Simulation summary

ScPdGa [P-62m] by GGA-PBEsol → theoretical band gap 0.00 eV
AcHO2 [P21/m] by DFT-LDA (remark: doubtful) → directionally averaged hole effective mass (harmonic mean) 3.977 m0
rhombohedral Hf2ZrNbN4(11-20) surface [R-3m], 4.7 Å thick film by r2SCAN+D3(BJ) → specific surface energy 3.17 J/m^2
In3Al3P2As4 [C222], neutral Al-on-In antisite (next to 2 As and 2 P), 24-atom cell by HSE → theoretical maximum gap around the Fermi energy 1.946 eV, theoretical occupied-unoccupied gap 1.946 eV
D022 TaAl3 [I4/mmm], Zr substituting for Ta, 1 in 9 by rev-vdW-DF2 (remark: doubtful: it includes the strain energy of another functional's geometry) → energy of substitution -0.67 eV
tetragonal Nb8RhCo2Sb4 [I-42m], neutral rhodium antisite on the niobium site, 30-site supercell by r²SCAN → largest displacement of a host atom 0.070 Å
monoclinic Ba4Bi2S(110) surface [C2/m], 8.9 Å thick film by HISS+SOC → valence band maximum below the vacuum level 2.88 eV
tetragonal Ag3Al5 [P4mm], lead atom occupying an aluminum lattice site (site 5 of 5), substitution level 1/20 by GGA-PBEsol → energy of substitution 1.31 eV